DFT results

crystal, system, theory, remark, log10 of the desorption rate constant in s⁻¹ (200 °C), log10 of the desorption rate constant in s⁻¹ (300 °C), log10 of the desorption rate constant in s⁻¹ (400 °C)
MoCl3 on Si-terminated Mo3Si(110), -, detailed balance with unit sticking on rev-vdW-DF2, this method missed its lab check on binding energies, -25.8, -18.1, -12.8
Co/Si-terminated CoSi(100) with adsorbed SiHI3, -, detailed balance with unit sticking on RPBE//rev-vdW-DF2, "the same calculation in rev-vdW-DF2 missed its lab check on binding energies; an adsorbate has partly split; some starts fell apart, so it may be short-lived", 5.0, 7.1, 8.6
CH4 on Al-terminated RuAl(100), -, detailed balance with unit sticking on optB88-vdW//rev-vdW-DF2, the same calculation in rev-vdW-DF2 missed its lab check on binding energies, 11.1, 11.2, 11.2
SiCl3N(CH3)2 adsorbed on Co/Si-terminated CoSi2(110), -, detailed balance with unit sticking on optB88-vdW//rev-vdW-DF2, the same calculation in rev-vdW-DF2 missed its lab check on binding energies, 9.0, 10.4, 11.4
AlCl3 adsorbed on Mo(111), -, detailed balance with unit sticking on RPBE//rev-vdW-DF2, the same calculation in rev-vdW-DF2 missed its lab check on binding energies, -12.9, -7.7, -4.2
SiHCl3_ads on iridium (111), -, detailed balance with unit sticking on r2SCAN+rVV10//rev-vdW-DF2, "the same calculation in rev-vdW-DF2 missed its lab check on binding energies; some starts fell apart, so it may be short-lived", 9.7, 10.7, 11.4
Al/Sc-terminated Al3Sc(111) with adsorbed AlHBr2, -, detailed balance with unit sticking on r2SCAN+rVV10//rev-vdW-DF2, "the same calculation in rev-vdW-DF2 missed its lab check on binding energies; some starts fell apart, so it may be short-lived", -4.0, -0.5, 1.9
RuO4 adsorbed on Ru(10-11), -, detailed balance with unit sticking on optB88-vdW//rev-vdW-DF2, "the same calculation in rev-vdW-DF2 missed its lab check on binding energies; some starts fell apart, so it may be short-lived", -48.7, -37.3, -29.4
Rh(Me-amd)(CO)2 adsorbed on Si-terminated MnP-type RhSi(011) (axes b < a < c), "Me-amd: N,N'-dimethylacetamidinate", detailed balance with unit sticking on rev-vdW-DF2, "this method missed its lab check on binding energies; some starts fell apart, so it may be short-lived", -17.7, -11.2, -6.6
"SiCl2/C49-TiSi2(021) (Si-terminated, a < c < b)", -, detailed balance with unit sticking on optB88-vdW//rev-vdW-DF2, the same calculation in rev-vdW-DF2 missed its lab check on binding energies, -4.3, -0.7, 1.9
Al/Rh-terminated RhAl(110) with adsorbed Al(CH2CHCH2)I2, -, detailed balance with unit sticking on rev-vdW-DF2, "this method missed its lab check on binding energies; some starts fell apart, so it may be short-lived", -17.7, -11.3, -6.9
AlBr3 on Al-terminated Al3Ti(110), -, detailed balance with unit sticking on RPBE//rev-vdW-DF2, the same calculation in rev-vdW-DF2 missed its lab check on binding energies, 3.9, 6.1, 7.6